{"compound": "amorphous SiO2 with 4.1 OH per nm²", "system": "reaction Ru(C6H6)(chd) → Ru(C6H6)* + chd (Ru(C6H6)(chd) = (benzene)(1,3-cyclohexadiene)ruthenium) at a full inhibitor layer of (dimethylamino)trimethylsilane (bound by SiMe3(NMe2) + H* → SiC3H9* + C2H7N; 2.8 per nm²), less one molecule per cell,, 1.45 nm² cell, gas at 10 Pa", "method": "transition-state theory on r2SCAN+rVV10", "remark": "not checked against measurements; no saddle was found; one patch of a glass that a learned potential made; the products lie above the transition state; the slab has a lower form; with estimated vibrations", "log10 of the net rate per site in s⁻¹, ignoring competing reactions (150 °C)": -33.0, "log10 of the net rate per site in s⁻¹, ignoring competing reactions (250 °C)": -25.9, "log10 of the net rate per site in s⁻¹, ignoring competing reactions (350 °C)": -21.1}
{"compound": "low-density amorphous InGaZnO4 (5.24 g/cm³)", "system": "O atom (bonded to 2 Ga and 1 Zn; 2.83 Å from the defect) at an O vacancy holding one H (charge +1; as H on metal; the missing O was bonded to 1 Ga and 2 Zn; nearest metals Ga at 1.9 Å, Zn at 2.1 Å, Zn at 2.2 Å, Zn at 3.0 Å and Ga at 3.0 Å)", "method": "r2SCAN", "remark": "such values missed their lab check; a learned potential made the glass; includes a lasting rearrangement of the glass", "quadrupole coupling C_Q of ¹⁷O [MHz]": 5.69, "field-gradient asymmetry η": 0.64}
{"compound": "borophosphosilicate glass (BPSG) with 3 B and 2 P atoms per 14 Si atoms (Si28B6P4O75 cell)", "system": "reaction Si-O + H2O → Si-OH + H-O of one molecule with one Si-O bond, in the cleavage product of an individual 1.62 Å Si–O bond chosen for a low-lying transition state, target Si bearing 4 O, departing O shared by 2 Si, bridging angle 144°", "method": "r2SCAN+rVV10", "remark": "the glass is a bond-switching model", "Bader charge of the attacked Si [e]": 3.25, "Bader charge of the leaving O [e]": -1.49, "Bader charge of the molecule's O [e]": -1.47, "Bader charge of the transferred H [e]": 0.70}
{"compound": "zincblende aluminium arsenide", "system": "Li-on-Al substitution", "method": "r2SCAN with HSE06 band edges + a polaron self-interaction correction", "remark": "may be too deep", "transition level above valence band (-1/-2) [eV]": 0.99, "transition level below conduction band (-1/-2) [eV]": 1.10}
{"compound": "β-trisilicon tetranitride", "system": "In-on-Si substitution, direction-averaged, q = -1, n_def = 1e20 cm⁻³, carrier-phonon scattering not included", "method": "HSE06 (partly with r2SCAN force constants) + T-matrix and Boltzmann transport", "remark": "the same calculation in r2SCAN missed its lab check on dopants that give free carriers; may not be converged in the phonon mesh; this method makes the pure crystal's conductivity far too high", "lattice thermal conductivity at 300 K (with only the defect's mass change) [W/(m K)]": 87.6}
{"compound": "gas-phase ion-pair dissociation e⁻ + MoOBr → MoO⁺ + Br⁻ + e⁻", "method": "ωB97M-V//ωB97X-D3(BJ)", "remark": "not checked against measurements; a ground state's spin is unsure", "thermochemical threshold energy at 0 K [eV]": 8.34}
{"compound": "c-elemental silicon", "system": "interstitial W, in the energetically most favorable arrangement on its migration route", "method": "HSE06", "remark": "the same calculation in r2SCAN missed its lab check", "lowest principal value of the elastic dipole (positive if it expands the crystal) (charge +1, Fermi level at the valence band top) [eV]": 2.7, "middle principal value of the elastic dipole (positive if it expands the crystal) (charge +1, Fermi level at the valence band top) [eV]": 2.7, "highest principal value of the elastic dipole (positive if it expands the crystal) (charge +1, Fermi level at the valence band top) [eV]": 3.3}
{"compound": "the aqueous cleavage of the Zr-O bond of Zr(OH)3-OZr(OH)3 (a cluster model of ZrO2) by Cl⁻", "system": "3 further explicit waters, etchant at 1 mol/L, a path on which the metal first binds the new group", "method": "ωB97M-V/C-PCM//B3LYP-D4", "remark": "this method missed its lab check; includes the metal's uptake of water; the metal may hold too few waters; forms with a further bridge, which can be much lower, were left out", "Gibbs energy of the reactant complex relative to the separated reactants (25 °C) [kJ/mol]": -107.9, "Gibbs energy of the first transition state relative to the separated reactants (Zr-Cl forms, 25 °C) [kJ/mol]": -83.8, "Gibbs energy of the intermediate relative to the separated reactants (with the bond whole and a new group other than water on the metal, 25 °C) [kJ/mol]": -123.8, "Gibbs energy of the second transition state relative to the separated reactants (Zr-O breaks, 25 °C) [kJ/mol]": -62.7, "Gibbs energy of the product complex relative to the separated reactants (25 °C) [kJ/mol]": -66.5}
{"compound": "the gas-phase oxidative addition Ru(dmbd)(CO)2 + CH3OH → RuH(CH3O)(dmbd)(CO)2", "system": "dmbd: 2,3-dimethylbutadiene", "method": "PBE0-D3(BJ)//ωB97X-D3(BJ)", "remark": "the same calculation in ωB97M-V missed its lab check on transition metals' reaction enthalpies; a species has a lower, rearranged form; the path may end in a higher isomer of the product", "reaction enthalpy at 298 K [kJ/mol]": 21.3}
{"compound": "gas-phase conversion of Co(CH2CHCH2)(CO)3 to Co(HCOO)(CO)3 via protonolysis by HCOOH with release of CH3CHCH2", "method": "ωB97X-D3(BJ)", "activation entropy at 298 K and 1 bar (from separated reactants, singlet path) [J/(mol K)]": -162.9, "zero-point contribution to the activation enthalpy (from separated reactants, singlet path) [kJ/mol]": -12.4}
{"compound": "the aqueous cleavage of the Ge-O bond of Ge(OH)3-OGe(OH)3 (a cluster model of GeO2) by OH⁻", "system": "3 further explicit waters, etchant at 1 mol/L, associative path", "method": "ωB97M-V/SMD//B3LYP-D4", "remark": "this method missed its lab check; the change with temperature is unreliable", "Gibbs energy barrier at 80 °C (largest rise from the reactants or any minimum reached first) [kJ/mol]": 41.1, "log10 of the Eyring rate per bond in s⁻¹ (80 °C, 1 mol/L of etchant)": 6.8}
{"compound": "amorphous In-Ga-Zn oxide (In:Ga:Zn = 3:2:1)", "system": "In atom (bonded to 5 O at 2.07 to 2.22 Å), defect-free, quenched sample 2", "method": "LAK on r2SCAN geometries", "remark": "such values missed their lab check, which had only other elements; a learned potential made the glass", "quadrupole coupling C_Q of ¹¹⁵In [MHz]": 244}
{"compound": "Cu adatom defect on a suspended 1T-SnS2 monolayer", "method": "HSE06", "remark": "depends on the cell's size; a charge is only barely stable; such values missed their lab check", "transition level above valence band (0/-1) [eV]": 2.43, "transition level below conduction band (0/-1) [eV]": 0.09, "transition level relative to the vacuum level (0/-1) [eV]": -5.01}
{"compound": "cubic elemental rhodium (Rh)", "space_group": "Fm-3m", "system": "Ni solute atom at the (111) surface, Ni dopant occupying a surface Rh lattice site in the middle of the terrace, one dopant per 8.0 Å step length, non-reconstructed (332) vicinal slab, 12.3 Å terraces, close-packed B-step with a triangular microfacet", "method": "RPBE on rescaled PBEsol geometries", "magnetic moment of Ni [μB]": 0.1}
{"compound": "the gas-phase reaction SnH3Et → SnH2 + C2H6", "method": "ωB97M-V//PBE0-D3(BJ)", "remark": "not checked against measurements", "activation enthalpy at 298 K (one step) [kJ/mol]": 231.8, "Gibbs energy of activation at 298 K and 1 bar (one step) [kJ/mol]": 229, "Gibbs energy of activation at 500 K and 1 bar (one step) [kJ/mol]": 228, "Gibbs energy of activation at 700 K and 1 bar (one step) [kJ/mol]": 226}
{"compound": "an O vacancy near the interface of amorphous Al2O3 on amorphous InGaZn4O7", "system": "0.1 Å into the amorphous Al2O3 from interface 1, total charge +2, reaction: H in the O vacancy + H on a nearby anion → the vacancy + H2", "method": "r2SCAN", "remark": "one path at one site in one model; an end point may not be fully relaxed; more than one step, with one saddle converged; not checked against measurements", "reverse barrier [eV]": 0.18}
{"compound": "*CH3CH2OH → *CH3CH2O + *H over Co(0001)", "method": "optB88-vdW//rev-vdW-DF2", "remark": "not checked against measurements", "reaction energy (each species adsorbed separately) [eV]": -0.82}
{"compound": "H2SO4-assisted Si-O hydrolysis step in aqueous etching of SiO2 (modeled by the Si(OH)2F-OSiH3 cluster)", "system": "associative mechanism, 3 additional explicit waters, preformed etchant complex at 1 mol/L", "method": "r2SCAN-D4/SMD//B3LYP-D4", "remark": "this method missed its lab check", "Gibbs energy barrier at 25 °C (largest rise from the reactants or any minimum reached first) [kJ/mol]": 62.1, "log10 of the Eyring rate per bond in s⁻¹ (25 °C, 1 mol/L of preassociated etchant)": 1.9}
{"compound": "N on O's site near the interface of amorphous Al2O3 on bixbyite In2O3(001)", "system": "0.1 Å into the bixbyite In2O3 from interface 1", "method": "TASK", "remark": "one site in one model; a metastable level in HSE06; includes a wider rearrangement of the stack; the same calculation in HSE06 missed its lab check", "transition level above valence band of bixbyite In2O3 (+2/+1) [eV]": 1.14, "transition level above valence band of bixbyite In2O3 (+1/0) [eV]": 0.13}
{"compound": "appearance of F⁺ from gaseous VF4 under electron impact (co-products: VF3 + 2 e⁻)", "method": "PBE0-D3(BJ)//ωB97X-D3(BJ)", "remark": "not checked against measurements; a structure keeps a stray imaginary mode", "thermochemical threshold energy at 0 K [eV]": 21.98}
{"compound": "m-ZrO2(-111) fluorinated to 18.0 F per nm²", "system": "ligand transfer F* + SiCl2(CH3)2 → Cl* + SiFCl(CH3)2, which hands Cl to a top Zr atom (originally bonded to 5 F and 3 O), periodic surface cell, 1.33 nm² in area", "method": "rev-vdW-DF2//r2SCAN+rVV10", "remark": "r2SCAN+rVV10 missed its lab check on barriers; the starting site has a lower form; the surface is metastable, as it has a lower form", "activation barrier (from the adsorbed state) [eV]": 1.08, "transition-state energy (relative to the separated reactants) [eV]": 0.62, "reverse barrier (from the adsorbed products) [eV]": 0.90}
{"compound": "reaction NO* → N* + O* on Sc/Si-terminated ScSi(010) (axes c < a < b)", "method": "optB88-vdW//rev-vdW-DF2", "remark": "not checked against measurements; the program warned about an electronic state", "reaction energy (each species adsorbed separately) [eV]": -2.41}
{"compound": "Br atom loss from gaseous SiHBrI to form SiHI", "method": "r2SCAN-D4//ωB97X-D3(BJ)", "remark": "not checked against measurements", "bond dissociation energy at 0 K [eV]": 2.97}
{"compound": "the gas-phase dissociative electron attachment e⁻ + Zr(NMe2)(OH) → Zr(OH) + NMe2⁻", "method": "B2GP-PLYP-D3(BJ)//ωB97X-D3(BJ)", "remark": "not checked against measurements; a ground state's spin is unsure; spin-contaminated", "thermochemical threshold energy at 0 K [eV]": 3.36}